Computed values

Compound, Space group, Method, Polycrystalline shear modulus in the Voigt-Reuss-Hill approximation [GPa], E_VRH [GPa], Stiffness matrix element C11 [GPa], Stiffness matrix element C12 [GPa], Stiffness matrix element C13 [GPa], Stiffness matrix element C33 [GPa]
CaZnGa₃, I-4m2, PET-MAD-S 1.6 (machine-learned potential), 30.87, 78.89, 106.2, 27.79, 34.79, 128.4